Task: estimate the r2SCAN result for the (100) surface of Nb2Pd3Se8 (Pbam).
Answer: surface energy 0.19 J/m2